Calculated properties

Formula & Case & Method & Orientation-averaged mobility of holes at 300 K [cm2/V·s] \\
\hline
half-Heusler TiPtGe & under 10 GPa & PBEsol on HSE06 bands+SOC & 92.08 \\